First-principles data

With LDA, we obtain for a neutral Mg vacancy in MgCd2ZnO4 (space group P1) (32-atom cell, from the pure elements) (remark: doubtful: it includes the strain energy of another functional's geometry) a ΔEf of 9.08 eV.

With r2SCAN, we obtain for Zr(Nb)^{0} in NbSbZr (space group I4/mmm, No. 139) (30-atom cell) an electronic DOS in a window of about ±0.4 eV centered on the Fermi energy of 0.500 states/eV per atom.

Calculations on Ba(K) in AuCdKSe2 (space group P-1, No. 2) (1 in 6) with HSE06 yield a calculated widest band gap in the vicinity of the Fermi level of 1.978 eV and a calculated highest occupied to lowest unoccupied eigenvalue gap of 0.000 eV.

With PBEsol, we obtain for AsNaO5Te (space group P-1, No. 2) (remark: doubtful) a conduction-band effective mass of 0.69 m₀.

With SCAN+rVV10, we obtain for Ta(Hf) (site 1 of 3) in Hf3Se9TeTi2 (space group P3m1, No. 156) (1 in 9) an electronic DOS in a window of about ±0.4 eV centered on the Fermi energy of 0.272 states/eV per atom.

Calculations on a neutral Na interstitial in NaRuBi2O6 (space group R3) (30-atom cell) with SCAN yield an electronic DOS in a window of about ±0.4 eV centered on the Fermi energy of 0.476 states/eV per atom.

Calculations on As(Ga)^{0} (site 4 of 6) in AsGa3P2 (space group P3m1, No. 156) (48-atom cell, from the pure elements) with PBEsol yield a ΔEf of 2.12 eV.

With r2SCAN, we obtain for a neutral Ta vacancy (site 1 of 3) in Ta3Mo (space group Pmma) (32-atom cell) an electronic DOS in a window of about ±0.4 eV centered on the Fermi energy of 1.007 states/eV per atom.

With HSE06, we obtain for Sr3AuSn3 (space group P-1) an electronic DOS in a window of about ±0.4 eV centered on the Fermi energy of 0.245 states/eV per atom.

With r2SCAN, we obtain for the (101) surface of Zr4TiZn (space group P4/mmm) (9.0 Å film) a calculated energy band gap of 0.00 eV.

Calculations on I(S) (site 1 of 7) in Hf3S7SeZr (space group P3m1, No. 156) (1 in 28) with vdW-DF (remark: doubtful: it includes the strain energy of another functional's geometry) yield a substitution energy of 0.91 eV.

Calculations on Ag3Al2CuGa2Te8 (space group C2, No. 5) with HSE06 yield a calculated energy band gap of 0.95 eV.

Calculations on Va(Te)^{0} in KScSeTe (space group R3m, No. 160) (28-atom cell) with rSCAN (remark: doubtful: the moment doesn't fit the electron count, so bands are partly filled on this k-mesh) yield a calculated widest band gap in the vicinity of the Fermi level of 1.217 eV and a calculated highest occupied to lowest unoccupied eigenvalue gap of 0.000 eV.

With PBEsol, we obtain for the (110) surface of CuTa2W (space group P4/mmm, No. 123) (6.9 Å film) a surface energy σ of 2.71 J/m^2.

Calculations on a neutral Ba vacancy (12-fold site) in Ba4Nb3O10 (space group I4/mmm) (34-atom cell, from the pure elements) with MACE-MPA-0 (machine-learned potential) yield a ΔEf of 2.39 eV.

Calculations on Mg4Pd5Au (space group P4/mmm) with r2SCAN yield an atomic volume of 15.8 Å³ per atom.

With PBEsol, we obtain for AsCaK (space group P4/nmm, No. 129) (remark: doubtful: two programs disagree under PBEsol) a mh* (harmonic average over directions) of 1.986 m₀.

With r2SCAN, we obtain for the (100) surface of Pd3Se (space group Cmcm, No. 63) (3.8 Å film) a surface energy σ of 1.41 J/m^2.

With mBEEF, we obtain for the (010) surface of CaLa2Zn (space group Immm) (10.8 Å film) an electronic DOS in a window of about ±0.2 eV centered on the Fermi energy of 1.139 states/eV per atom.

With PBEsol, we obtain for Al2B2PAs3 (space group P1) (remark: doubtful: it relaxed to a cell whose proportions differ from the given one's by over 8%) an atomic volume of 17.4 Å³ per atom.

With rev-vdW-DF2, we obtain for Sn2Te6Ti (space group P-31m, No. 162) a ρ_calc of 6.375 g/cm^3, a mean distance to the closest neighbouring atom of 2.845 Å, a lattice constant a of 7.358 Å and an average distance from Te to its 3 nearest neighbors of 2.956 Å.

Calculations on Pb substituting for Ta in TaW (space group P4/nmm) (1 in 16) with r2SCAN yield an electronic DOS in a window of about ±0.4 eV centered on the Fermi energy of 0.669 states/eV per atom.

With r2SCAN, we obtain for Rb substituting for Fr (next to 3 Cl and 3 H) in Fr3HCl2 (space group P-3m1) (1 in 12) a substitution energy of -0.03 eV.

Calculations on Va(S)^{0} (6-fold site) in a sheet of SSb2Te2 (40-atom cell, from the pure elements) with HSE06 (remark: doubtful: the cells may differ in a second way, such as a distortion that only some of them made, so their differences needn't come from the stated change) yield a ΔEf of 1.11 eV.

Calculations on a neutral Si vacancy (next to 2 Hf, 4 Pt and 2 Si) in HfMoPt4Si6 (space group Pm) (24-atom cell, from the pure elements) with PBEsol yield a ΔEf of 2.46 eV.

With LDA, we obtain for the (001) surface of PoY (space group Fm-3m, No. 225) (6.2 Å film) an electronic DOS in a window of about ±0.2 eV centered on the Fermi energy of 0.714 states/eV per atom.

Calculations on the (001) surface of CuRh (space group I41/amd, No. 141) (11.1 Å film) with r2SCAN yield a work function φ of 4.97 eV.

With HSE06, we obtain for MgO4Zn3 (space group Pmmm, No. 47) (remark: doubtful: it includes the strain energy of another functional's geometry) a ΔEf of -1.78 eV per atom.

Calculations on the (11-20) surface of LaHfAs2 (space group R-3m) (10.0 Å film) with optB86b-vdW yield a work function φ of 3.53 eV.

Calculations on O5PbTi2 (space group Pmmn, No. 59) with SevenNet-l3i5 (machine-learned potential) (remark: without LO-TO splitting) yield an ω_max(Γ) of 849 1/cm.

With r2SCAN, we obtain for Si(Sn) in F6MgSn (space group R-3, No. 148) (1 in 4) a substitution energy of -3.11 eV.

Calculations on As4Ga2MgSn (space group I-42m, No. 121) with HSE06 yield a calculated widest band gap in the vicinity of the Fermi level of 1.121 eV and a calculated highest occupied to lowest unoccupied eigenvalue gap of 1.121 eV.